CrMn2Ni [P4/mmm] / PET-OMat-S (machine-learned potential) / lowest optical phonon at the zone centre (negative if imaginary) 164.1 cm⁻¹